Simulation summary

formula	space group	case	theory	remark	result
CdSn3O4	P21/m	F_O (site 1 of 4), 1 out of 16	LDA	doubtful: it includes the strain energy of another functional's geometry	ΔE_sub -1.42 eV
Hf2Ni3CuAl2	P3m1	-	PBEsol	-	DOS within ~0.2 eV of EF 0.453 states/eV per atom; arithmetic mean of the Voigt and Reuss shear moduli 81.58 GPa; E_VRH 209.8 GPa; C11 283.2 GPa; C12 112.3 GPa; C13 99.66 GPa
SrRhO6I	P312	(11-20) surface, 10.4 Å thick film	HSE06	-	ionization potential 6.77 eV
ZrAuAl2	-	slab model of the (001) surface, thickness: approx. 13 Å, indexing: ordered cell, substitution: Sn for outermost Al	HSE06	-	DOS within ~0.2 eV of EF 0.366 states/eV per atom
Sr4IrRuO8	Cmmm	-	rVV10	-	computed electronic band gap 0.00 eV
LaIr2GaGe	P4/nmm	(100) surface, 10.5 Å thick film	r2SCAN	-	average nearest-neighbour interatomic distance 2.603 angstrom; film thickness t from the outermost nuclear positions 8.853 angstrom; shortest interatomic distance 2.424 angstrom
HfV3In2C2	P3m1	(11-20) surface, 7.6 Å film	r2SCAN	-	surface energy 2.14 J m-2
ilmenite-type ZnSnO3	-	-	vdW-DF-C09	doubtful: it includes the strain energy of another functional's geometry	ΔEf -1.68 eV/atom